Simulation summary

Y5AlTe4 (space group I4/m) | r²SCAN+rVV10 | states at the Fermi level per eV per atom of its element (Y 4d): 0.58 | states at the Fermi level per eV per atom of its element (Al 3p): 0.21 | states at the Fermi level per eV per atom of its element (Te 5s): 0.004 | states at the Fermi level per eV per atom of its element (Te 5p): 0.064
CaSn2Bi2 (space group R-3m) | r²SCAN+rVV10 | states at the Fermi level per eV per atom of its element (Ca 3d): 0.018 | states at the Fermi level per eV per atom of its element (Sn 5s): 0.020 | states at the Fermi level per eV per atom of its element (Sn 5p): 0.067 | states at the Fermi level per eV per atom of its element (Bi 6s): 0.010 | states at the Fermi level per eV per atom of its element (Bi 6p): 0.039
BaAuGe3 (space group I4mm) | r2SCAN meta-GGA | states at the Fermi level per eV per atom of its element (Ba 5d): 0.14 | states at the Fermi level per eV per atom of its element (Au 5d): 0.060 | states at the Fermi level per eV per atom of its element (Ge 4s): 0.033 | states at the Fermi level per eV per atom of its element (Ge 4p): 0.26
Nb6WSn (space group Pm-3) | r2SCAN meta-GGA | states at the Fermi level per eV per atom of its element (Nb 4d): 0.59 | states at the Fermi level per eV per atom of its element (W 5d): 0.59 | states at the Fermi level per eV per atom of its element (Sn 5s): 0.015 | states at the Fermi level per eV per atom of its element (Sn 5p): 0.066
Sc2Pd9Sn (space group P4/mmm) | r2SCAN meta-GGA | states at the Fermi level per eV per atom of its element (Sc 3d): 0.33 | states at the Fermi level per eV per atom of its element (Pd 4d): 0.38 | states at the Fermi level per eV per atom of its element (Sn 5s): 0.081 | states at the Fermi level per eV per atom of its element (Sn 5p): 0.30
CaIrIn4 (space group Cmcm) | r2SCAN meta-GGA | states at the Fermi level per eV per atom of its element (Ca 3d): 0.34 | states at the Fermi level per eV per atom of its element (Ir 5d): 0.46 | states at the Fermi level per eV per atom of its element (In 5s): 0.058 | states at the Fermi level per eV per atom of its element (In 5p): 0.34
Cs3IBr (space group P21/m) | r²SCAN+rVV10 | states at the Fermi level per eV per atom of its element (I 5p): 0.016 | states at the Fermi level per eV per atom of its element (Br 4p): 0.016
Ca5Ag2Si2 (space group Cmce) | r2SCAN meta-GGA | states at the Fermi level per eV per atom of its element (Ca 3d): 0.46 | states at the Fermi level per eV per atom of its element (Ag 4d): 0.015 | states at the Fermi level per eV per atom of its element (Si 3p): 0.33
Nb3W3Mo2 (space group Immm) | r2SCAN meta-GGA | states at the Fermi level per eV per atom of its element (Nb 4d): 0.42 | states at the Fermi level per eV per atom of its element (W 5d): 0.33 | states at the Fermi level per eV per atom of its element (Mo 4d): 0.34
V6CoAu (space group Pm-3) | r2SCAN meta-GGA | states at the Fermi level per eV per atom of its element (V 3d): 1.20 | states at the Fermi level per eV per atom of its element (Co 3d): 0.83 | states at the Fermi level per eV per atom of its element (Au 5d): 0.26
W7Mo (space group R-3m) | r2SCAN meta-GGA | states at the Fermi level per eV per atom of its element (W 5d): 0.32 | states at the Fermi level per eV per atom of its element (Mo 4d): 0.38
Y2Cu2Sn (space group Immm) | r2SCAN meta-GGA | states at the Fermi level per eV per atom of its element (Y 4d): 1.05 | states at the Fermi level per eV per atom of its element (Cu 3d): 0.082 | states at the Fermi level per eV per atom of its element (Sn 5s): 0.028 | states at the Fermi level per eV per atom of its element (Sn 5p): 0.30
YScB4 (space group P6/mmm) | r2SCAN meta-GGA | states at the Fermi level per eV per atom of its element (Y 4d): 0.60 | states at the Fermi level per eV per atom of its element (Sc 3d): 0.52 | states at the Fermi level per eV per atom of its element (B 2p): 0.13
MgSc2Hf3N6 (space group C2/m) | r2SCAN meta-GGA | states at the Fermi level per eV per atom of its element (Sc 3d): 0.36 | states at the Fermi level per eV per atom of its element (Hf 5d): 0.33 | states at the Fermi level per eV per atom of its element (N 2p): 0.068
Bi2SbTe3 (space group P-3m1) | r²SCAN+rVV10 | states at the Fermi level per eV per atom of its element (Bi 6s): 0.00 | states at the Fermi level per eV per atom of its element (Bi 6p): 0.023 | states at the Fermi level per eV per atom of its element (Sb 5s): 0.003 | states at the Fermi level per eV per atom of its element (Sb 5p): 0.021 | states at the Fermi level per eV per atom of its element (Te 5s): 0.003 | states at the Fermi level per eV per atom of its element (Te 5p): 0.004
NbPtGe (space group P-62m) | r2SCAN meta-GGA | states at the Fermi level per eV per atom of its element (Nb 4d): 0.69 | states at the Fermi level per eV per atom of its element (Pt 5d): 0.16 | states at the Fermi level per eV per atom of its element (Ge 4s): 0.010 | states at the Fermi level per eV per atom of its element (Ge 4p): 0.037
Ba6AuSe2I3 (space group C2/m) | r²SCAN+rVV10 | states at the Fermi level per eV per atom of its element (Ba 5d): 0.56 | states at the Fermi level per eV per atom of its element (Au 5d): 0.064 | states at the Fermi level per eV per atom of its element (Se 4p): 0.032 | states at the Fermi level per eV per atom of its element (I 5p): 0.018
Ni2BeSi2 (space group P-3m1) | r2SCAN meta-GGA | states at the Fermi level per eV per atom of its element (Ni 3d): 0.25 | states at the Fermi level per eV per atom of its element (Si 3p): 0.17
Y2Rh3Zn (space group R-3m) | r2SCAN meta-GGA | states at the Fermi level per eV per atom of its element (Y 4d): 0.47 | states at the Fermi level per eV per atom of its element (Rh 4d): 0.62 | states at the Fermi level per eV per atom of its element (Zn 3d): 0.024
La5InAl2 (space group I4/mcm) | r2SCAN meta-GGA | states at the Fermi level per eV per atom of its element (La 5d): 0.77 | states at the Fermi level per eV per atom of its element (La 4f): 0.083 | states at the Fermi level per eV per atom of its element (In 5s): 0.016 | states at the Fermi level per eV per atom of its element (In 5p): 0.63 | states at the Fermi level per eV per atom of its element (Al 3p): 0.49
La2Pd5Cu2In (space group P4/mbm) | r2SCAN meta-GGA | states at the Fermi level per eV per atom of its element (La 5d): 0.46 | states at the Fermi level per eV per atom of its element (La 4f): 0.044 | states at the Fermi level per eV per atom of its element (Pd 4d): 0.15 | states at the Fermi level per eV per atom of its element (Cu 3d): 0.059 | states at the Fermi level per eV per atom of its element (In 5s): 0.060 | states at the Fermi level per eV per atom of its element (In 5p): 0.58
Tl3YSn2Se6 (space group C2/m) | r²SCAN+rVV10 | states at the Fermi level per eV per atom of its element (Tl 6s): 0.070 | states at the Fermi level per eV per atom of its element (Tl 6p): 0.21 | states at the Fermi level per eV per atom of its element (Y 4d): 0.58 | states at the Fermi level per eV per atom of its element (Sn 5s): 0.79 | states at the Fermi level per eV per atom of its element (Sn 5p): 0.032 | states at the Fermi level per eV per atom of its element (Se 4p): 0.46
Fe2AuAl3 (space group P4/mmm) | r2SCAN meta-GGA | states at the Fermi level per eV per atom of its element (Fe 3d): 1.01 | states at the Fermi level per eV per atom of its element (Au 5d): 0.066 | states at the Fermi level per eV per atom of its element (Al 3p): 0.15
ScCo2GeC (space group Cmcm) | r2SCAN meta-GGA | states at the Fermi level per eV per atom of its element (Sc 3d): 0.28 | states at the Fermi level per eV per atom of its element (Co 3d): 0.48 | states at the Fermi level per eV per atom of its element (Ge 4s): 0.012 | states at the Fermi level per eV per atom of its element (Ge 4p): 0.12 | states at the Fermi level per eV per atom of its element (C 2p): 0.16
Sc2Pt3Al9 (space group C2/c) | r2SCAN meta-GGA | states at the Fermi level per eV per atom of its element (Sc 3d): 0.92 | states at the Fermi level per eV per atom of its element (Pt 5d): 0.13 | states at the Fermi level per eV per atom of its element (Al 3p): 0.11
SmPd2Si (space group Pnma) | r2SCAN meta-GGA | states at the Fermi level per eV per atom of its element (Sm 5d): 0.55 | states at the Fermi level per eV per atom of its element (Pd 4d): 0.18 | states at the Fermi level per eV per atom of its element (Si 3p): 0.39
Ca5Al4 (space group C2/m) | r2SCAN meta-GGA | states at the Fermi level per eV per atom of its element (Ca 3d): 0.42 | states at the Fermi level per eV per atom of its element (Al 3p): 0.74
Ag5ZnAl6 (space group C2/m) | r2SCAN meta-GGA | states at the Fermi level per eV per atom of its element (Ag 4d): 0.063 | states at the Fermi level per eV per atom of its element (Zn 3d): 0.013 | states at the Fermi level per eV per atom of its element (Al 3p): 0.31
In8Ga2Sn (space group C2/m) | r2SCAN meta-GGA | states at the Fermi level per eV per atom of its element (In 5s): 0.12 | states at the Fermi level per eV per atom of its element (In 5p): 0.30 | states at the Fermi level per eV per atom of its element (Ga 4s): 0.10 | states at the Fermi level per eV per atom of its element (Ga 4p): 0.31 | states at the Fermi level per eV per atom of its element (Sn 5s): 0.082 | states at the Fermi level per eV per atom of its element (Sn 5p): 0.44
Sr3Au8Al3 (space group C2/m) | r2SCAN meta-GGA | states at the Fermi level per eV per atom of its element (Sr 4d): 0.45 | states at the Fermi level per eV per atom of its element (Au 5d): 0.073 | states at the Fermi level per eV per atom of its element (Al 3p): 0.59
Ru2ZrGa (space group P4/mmm) | r2SCAN meta-GGA | states at the Fermi level per eV per atom of its element (Ru 4d): 0.64 | states at the Fermi level per eV per atom of its element (Zr 4d): 0.41 | states at the Fermi level per eV per atom of its element (Ga 4s): 0.016 | states at the Fermi level per eV per atom of its element (Ga 4p): 0.21
SrCoSi (space group P4/nmm) | r²SCAN+rVV10 | states at the Fermi level per eV per atom of its element (Sr 4d): 0.58 | states at the Fermi level per eV per atom of its element (Co 3d): 0.42 | states at the Fermi level per eV per atom of its element (Si 3p): 0.22